Calculated properties

GeSiO4 (#14) | PBE | directional harmonic mean hole mass ⟨1/mh*⟩⁻¹ 1.379 m_e
CdHgZn2Se2S2 (#6) | PBEsol | directional harmonic mean hole mass ⟨1/mh*⟩⁻¹ 0.136 m_e | polycrystalline shear modulus in the Voigt-Reuss-Hill approximation 21.29 GPa | Hill Young's modulus EH 57.26 GPa | largest normal-mode wavenumber at the simulation cell's Brillouin-zone center 296.8 1/cm | energy of mixing ΔE_mix (reference states: CdHgZn2S4 and CdHgZn2Se4, both in space group Pm) 7.345 meV/atom
spinel ZnIn2O4 (Fd-3m) | LDA (remark: doubtful) | directional harmonic mean hole mass ⟨1/mh*⟩⁻¹ 1.592 m_e
HfWO5 (Pmc21) | PBEsol (remark: doubtful) | directional harmonic mean hole mass ⟨1/mh*⟩⁻¹ 2.712 m_e
InGaScAlO6 (#146) | PBE (remark: doubtful) | directional harmonic mean hole mass ⟨1/mh*⟩⁻¹ 1.991 m_e
InGaAl2P4 (#6) | r2SCAN | directional harmonic mean hole mass ⟨1/mh*⟩⁻¹ 0.401 m_e
In2TeS (Pmn21) | PBEsol | directional harmonic mean hole mass ⟨1/mh*⟩⁻¹ 0.662 m_e
Ba2Ca2Hf3TiO12 (P-4) | PBE+U | directional harmonic mean hole mass ⟨1/mh*⟩⁻¹ 1.232 m_e